With r²SCAN ΔSCF on r²SCAN+rVV10 geometries, we obtain for a Hf atom (in a molecule with no bond to the surface; bonded to O and 11 C) of intact adsorbed Hf(MeCp)2Me(OMe) on β-Si3N4(0001) surface with 6.0 NH2 and 6.0 NH groups per nm² (at a coverage of 0.67/nm²) (remark: not checked against measurements; less sure for a transition metal in a compound) a core-level Hf 4f7/2 binding-energy shift (relative to Hf bonded to O and 11 C in gaseous Hf(MeCp)2Me(OMe)) of -0.96 eV, an initial-state part of the Hf 4f7/2 shift (relative to Hf bonded to O and 11 C in gaseous Hf(MeCp)2Me(OMe)) of -0.26 eV and a final-state (screening) part of the Hf 4f7/2 shift (relative to Hf bonded to O and 11 C in gaseous Hf(MeCp)2Me(OMe)) of -0.70 eV.
With r²SCAN ΔSCF on r²SCAN+rVV10 geometries, we obtain for a surface Hf atom (bonded to 5 O and F; 4.0 Å below the adsorbate-free surface's top heavy atom) beside reacted SiCl4 (split into Cl3Si (on O) and Cl (on Hf)) on amorphous HfO2 with 6.7 F per nm² (coverage 0.84 per nm²) (remark: its lab check passed, but had no case like this; one small patch, and a learned potential made the glass; the surface is metastable, as it has a lower form; other products may be lower; less sure for a transition metal in a compound) a core-level Hf 4f7/2 binding-energy shift (relative to the substrate's own line) of 0.65 eV, an initial-state part of the Hf 4f7/2 shift (relative to the substrate's own line) of 0.61 eV and a final-state (screening) part of the Hf 4f7/2 shift (relative to the substrate's own line) of 0.04 eV.
Calculations on a Hf atom (in C12H28HfO4; bonded to 4 O, and to O of the surface) of reacted Hf(OiPr)4 (split into C9H21HfO3 (on O) and C3H7O (on Si)) on CH3-terminated amorphous SiO2 (4.1 Si-CH3 nm⁻²) (at a coverage of 0.34/nm²) with HSE06 ΔSCF on r²SCAN+rVV10 geometries (remark: not checked against measurements; one small patch, and a learned potential made the glass; other products may be lower; less sure for a transition metal in a compound) yield a core-level Hf 4f7/2 binding-energy shift (relative to Hf bonded to 4 O in gaseous Hf(OiPr)4) of 0.03 eV.
With HSE06 ΔSCF on r²SCAN+rVV10 geometries, we obtain for a Hf atom (bonded to 4 N, and to 2 N of the surface) of intact adsorbed Hf(NMe2)4 on clean AlN(10-10) surface (at a coverage of 0.59/nm²) (remark: not checked against measurements; partly dissociated, with a bond stretched by over 18%; less sure for a transition metal in a compound) a core-level Hf 4f7/2 binding-energy shift (relative to Hf bonded to 4 N in gaseous Hf(NMe2)4) of 1.31 eV.